Computed values

B2 YRh (space group Pm-3m, #221), isolated Ga solute atom | r2SCAN meta-GGA | Y-site substitutional solution enthalpy of Ga -0.39 eV | Y-site substitutional solution enthalpy of Ga at solute saturation 0.97 eV | misfit volume of substitutional gallium on the yttrium sublattice -13.9 Å3 | binding energy between a vacancy and substitutional gallium on the yttrium site 0.17 eV